1. CoSi2 [Fm-3m, cubic], suspended (111)-oriented film, 1.84 nm in thickness,, 18 atomic layers, Si termination top and bottom, bulk-truncated d12(Si–Co) = 0.77 Å, ordered O adatoms (8.2 nm⁻²) on the top face only, 300 K, I ∥ [10-1], site-projected within atomic spheres: DFT-r2SCAN share of the ballistic conductance (layer 12 from the top, Si) 1.7 %, share of the ballistic conductance (layer 13 from the top, Si) 1.7 %, share of the ballistic conductance (layer 14 from the top, Co) 12.5 %, share of the ballistic conductance (layer 15 from the top, Si) 1.7 %, share of the ballistic conductance (layer 16 from the top, Si) 2.1 %, share of the ballistic conductance (layer 17 from the top, Co) 15.9 %
2. Cu [Fm-3m, cubic], suspended (100)-oriented film, 0.72 nm in thickness,, 4 atomic layers thick, top surface covered by an ordered nitrogen overlayer at 7.8 atoms nm⁻², T = 300 K, current ∥ [011], from atomic-sphere projections: DFT-r2SCAN (remark: the adsorbed layer is unstable against desorbing as molecules) share of the ballistic conductance (on the adsorbed N) 6.4 %, share of the ballistic conductance (layer 1 from the top) 16.4 %, share of the ballistic conductance (layer 2 from the top) 20.9 %, share of the ballistic conductance (layer 3 from the top) 27.6 %, share of the ballistic conductance (layer 4 from the top) 28.6 %